DFT results

r2SCAN+rVV10 gives CrZr6Cl12 [No. 148] a net moment of 0.0 μB/atom.